tetragonal Fe3B(1 1 0) slab (No. 82) by RPBE → Ead of N using RPBE 0.06 eV
rock salt BiLa(1 0 0) slab by RPBE → Ead of N using RPBE 0.78 eV
Nd5AsS4 (I4/m) by RPBE → Ead of N using RPBE 0.88 eV
chalcopyrite ZnGeSb2 (I-42d), (110) surface by RPBE (remark: relaxed again to a volume 9% larger than its try's) → Ead of N using RPBE 1.59 eV
Al3Co4Ge(0 0 1) slab (No. 47) by RPBE → Ead of N using RPBE -0.32 eV
BaAu (Pnma), (001) surface by RPBE (remark: relaxed again to a volume 8% larger than its try's) → Ead of N using RPBE 0.38 eV
DyLa3C8(1 1 0) slab (No. 123) by RPBE → Ead of N using RPBE -0.73 eV
Co4Ti3Mg(0001) slab (No. 166) by RPBE → Ead of N using RPBE -1.66 eV
CrB-type YbSi(0 1 0) slab (No. 63) by RPBE → Ead of N using RPBE -0.62 eV
NiCoAs2S2 (P21), (001) surface by RPBE → Ead of N using RPBE 1.49 eV
Ba9In4 (I4/m), (100) surface by RPBE (remark: relaxed again to a volume 10% larger than its try's) → Ead of N using RPBE -0.67 eV
Co4Be3Ge (P4/mmm) by RPBE → Ead of N using RPBE -1.13 eV
Ga4Ni3Li (No. 166) by RPBE → Ead of N using RPBE 0.82 eV
Y4BSe3(01-15) slab (No. 166) by RPBE → Ead of N using RPBE -2.30 eV
Sb2Se3(0001) slab (No. 162) by RPBE → Ead of N using RPBE 2.68 eV
Mn11Ge8(1 0 0) slab (No. 62) by RPBE → Ead of N using RPBE -0.72 eV
AlY4Se3 (No. 139) by RPBE (remark: −0.61 eV on another face) → Ead of N using RPBE -0.85 eV
Cr2P (P-62m), (101) surface by RPBE (remark: relaxed again into space group Imm2) → Ead of N using RPBE -1.58 eV
211 MAX phase AlV2C(10-10) slab by RPBE → Ead of N using RPBE -1.15 eV, Ead of O using RPBE -1.75 eV, DFT-RPBE ΔΔE_ads(N − O) 0.60 eV
Ni2NbAl (Fm-3m), (110) surface by RPBE → Ead of N using RPBE -1.71 eV
Ni3YSi2(1 1 -3) slab (No. 12) by RPBE → Ead of N using RPBE -0.21 eV
L12 GaFe3(1 1 1) slab by RPBE → Ead of N using RPBE -0.45 eV
AlFe2Dy(10-10) slab (No. 164) by RPBE → Ead of N using RPBE -1.67 eV
Al11TlMg17(1 1 0) slab (No. 8) by RPBE → Ead of N using RPBE -0.66 eV